Computed values

Within MACE-MPA-0+D3(BJ) (machine-learned potential), Se-site P (P_Se) in a sheet of WSSe (substitution level 1/12) is found to have a substitutional energy of 0.87 eV.